[scalar-relativistic MP2] isolated neutral Ca–Kr diatomic system, pair energy minus the sum of the isolated-atom energies, lowest state found (remark: not checked against measurements): interaction potential at an internuclear distance of 1.6 Å = 18.31 eV, interaction potential at an internuclear distance of 1.8 Å = 9.472 eV, interaction potential at an internuclear distance of 2 Å = 4.882 eV, interaction potential at an internuclear distance of 2.2 Å = 2.557 eV, interaction potential at an internuclear distance of 2.4 Å = 1.400 eV, interaction potential at an internuclear distance of 2.6 Å = 0.820 eV
[B2GP-PLYP-D3(BJ)//ωB97X-D3(BJ)] reaction Se(SH)(g) + e⁻ → Se⁺(g) + SH⁻(g) + e⁻ (remark: not checked against measurements): thermochemical onset at 0 K = 10.08 eV
[RPBE//rev-vdW-DF2] adsorbed NH on the Al-terminated (001) surface of θ-CuAl2, slab area 1.46 × 10⁻¹⁴ cm² per cell (remark: not checked against measurements; the surface itself rearranges): E_f per adsorbate at 10.9 nm⁻² (average, referenced to NH3(g) and H2(g)) = -0.70 eV, E_f per adsorbate at 11.6 nm⁻² (average, referenced to NH3(g) and H2(g)) = -0.60 eV, E_f per adsorbate at 13.0 nm⁻² (average, referenced to NH3(g) and H2(g)) = -0.38 eV
[r2SCAN+rVV10] amorphous Al2O3 with 7.2 OH per nm², reaction MoCl5 → MoCl4* + Cl* at a full inhibitor layer of butyl(dimethylamino)dimethylsilane (bound by SiMe2(nBu)(NMe2) + H* → SiC6H15* + C2H7N; 2.7 per nm²), less one molecule per cell,, 1.11 nm² cell (remark: an unconfirmed saddle; one patch of a glass that a learned potential made; the reference layer relaxed to a lower form; the slab has a lower form): d(Mo–O) of the reacting pair at the TS = 2.11 Å, d(Cl–Al) of the reacting pair at the TS = 2.52 Å, d(Mo–Cl) of the reacting pair at the TS = 2.88 Å
[ωB97M-V//ωB97X-D3(BJ)] the gas-phase reaction Ru(EtCp)2 + Si(OH)(NH2)3 → Ru(OSi(NH2)3)(EtCp) + EtCpH, second reactant: a molecular model of a silanol on nitride; surface modeled: silicon nitride; EtCpH: 1-ethylcyclopentadiene (remark: not checked against measurements; the saddle lies below the separated products; another of the model's groups binds in the highest saddle, which may lie too low; part of the path wasn't followed, so the barrier may be higher): Δ‡H at 298 K (singlet PES, referenced to separated reactants) = 165.2 kJ/mol
[ωB97M-V//ωB97X-D3(BJ)] gas-phase oxidative addition Ir(hfac)(CO)2 + H2 → IrH2(hfac)(CO)2, hfac: hexafluoroacetylacetonate (remark: this method missed its lab check on transition metals' reaction enthalpies): enthalpy of reaction at 298 K = -17.6 kJ/mol, ΔGr at 1 bar and 100 °C = 23.0 kJ/mol, ΔGr at 1 bar and 200 °C = 34.4 kJ/mol, ΔGr at 1 bar and 300 °C = 46.1 kJ/mol, ΔGr at 1 bar and 400 °C = 57.8 kJ/mol
[r2SCAN with half a core hole] amorphous In-Ga-Zn-O (In:Ga:Zn = 2:1:1), O atom (neighbours Ga at 1.82 Å (which has 4 O), In at 2.19 Å (6 O), In at 2.34 Å (6 O), In at 2.35 Å (5 O)), undefected host, quenched structure no. 4, broadening width 1 eV, energies corrected to reproduce the experimental peak in ZnO (remark: such values missed their lab check; a learned potential made the glass): oxygen K-edge XAS onset (0.25 Mb cross-section threshold) = 531.96 eV, absorption-weighted mean photon energy ⟨E⟩ at the O K edge from 528 to 548 eV = 538.80 eV, photon energy of the 1st of 2 absorption maxima at the oxygen K edge = 535.3 eV, O K-edge absorption peak energy (2nd of 2 peaks) = 540.9 eV
[HSE06 on r2SCAN geometries] amorphous In-Ga-Zn-O (In:Ga:Zn = 2:1:3), O atom (bonded to 3 In and 1 Ga; 3.51 Å from the defect) at an O vacancy (charge +2; the missing O was bonded to 1 In and 2 Zn; nearest metals Zn at 2.2 Å, Zn at 2.3 Å, In at 2.4 Å, Zn at 3.1 Å and In at 3.1 Å) (remark: such values missed their lab check; a learned potential made the glass): nuclear quadrupole coupling constant C_Q of ¹⁷O = -2.83 MHz